DFT results

Be2N (space group R-3m) by r²SCAN+D3 -> net magnetization 0.00 μB/atom
Hf3CoIr2Bi3 (space group Imm2) by r2SCAN meta-GGA -> net magnetization 0.00 μB/atom
Hg3MoO6 (space group R-3) by r²SCAN+U -> net magnetization 0.00 μB/atom
Hg2CdTe2S (space group Cmc21) by r²SCAN+rVV10 -> net magnetization 0.00 μB/atom
Mg4InAsSe4 (space group R3m) by r2SCAN meta-GGA -> net magnetization 0.00 μB/atom
Mn3SbTe2 (space group Cm) by r2SCAN meta-GGA (remark: the magnetic order is undecided) -> net magnetization 0.00 μB/atom
MgTiO2F2 (space group Cmmm) by r2SCAN meta-GGA -> net magnetization 0.00 μB/atom
CaB3C3 (space group R32) by r2SCAN meta-GGA -> net magnetization 0.00 μB/atom
BiCu2O2(AsO4) (space group Pnma) by r²SCAN+U -> net magnetization 0.00 μB/atom
Ag2BeSiO4 (space group I-4) by r2SCAN meta-GGA -> net magnetization 0.00 μB/atom
BeAl2S4 (space group Fd-3m) by r2SCAN meta-GGA -> net magnetization 0.00 μB/atom
AuCd2Zn (space group Fm-3m) by r2SCAN meta-GGA -> net magnetization 0.00 μB/atom
ScZr4C3ON (space group R3m) by r2SCAN meta-GGA -> net magnetization 0.00 μB/atom
NiPt3O6 (space group Pbam) by r²SCAN+U -> net magnetization 0.00 μB/atom
W3O5(PO4)2 (space group P21/c) by r²SCAN+rVV10 (remark: the magnetic order is undecided) -> net magnetization 0.08 μB/atom
dolomite-type barium titanium borate by r²SCANh -> net magnetization 0.00 μB/atom